Calculated properties

An O atom (bonded to 3 Ga; 2.55 Å from the defect) at an O vacancy holding one H (charge +1; as H on metal; the missing O was bonded to 1 In and 2 Ga; nearest metals Ga at 1.7 Å, In at 2.2 Å, Ga at 2.8 Å, Ga at 3.0 Å and Ga at 3.3 Å) in amorphous In-Ga oxide (In:Ga = 1:5) was studied in LAK on r2SCAN geometries (remark: such values missed their lab check; a learned potential made the glass; includes a lasting rearrangement of the glass), where its quadrupole coupling C_Q of ¹⁷O equals 4.49 MHz.

Within LAK on r2SCAN geometries, an O atom (bonded to 3 Ga; 3.54 Å from the defect) at interstitial H (charge -1; as a hydroxyl; nearest metals Zn at 2.3 Å, Ga at 2.4 Å, Ga at 2.5 Å, Zn at 2.6 Å and Ga at 3.3 Å) in amorphous Ga-Zn oxide (Ga:Zn = 2:1) (remark: such values missed their lab check; a learned potential made the glass; it may ionize in a larger cell; metals trap two of the electrons) is found to have a quadrupole coupling C_Q of ¹⁷O of 5.24 MHz.